glassy InGaZnO4, O atom (bonded to 3 In and 1 Ga; 3.51 Å from the defect) at interstitial H (charge +1; as a hydroxyl; nearest metals Ga at 2.5 Å, Zn at 2.6 Å, Zn at 2.7 Å, In at 2.7 Å and Zn at 3.1 Å) | LAK on r2SCAN geometries (remark: such values missed their lab check; a learned potential made the glass) | quadrupole coupling C_Q of ¹⁷O -2.65 MHz